Simulation summary

trigonal TiPt2S2Se4 [P3m1], As substituting for Se (As_{Se}) (site 4 of 4), doped with 25% arsenic
functional: optB88-vdW
average DOS within approximately ±0.4 eV of the Fermi level: 0.450 states/eV per atom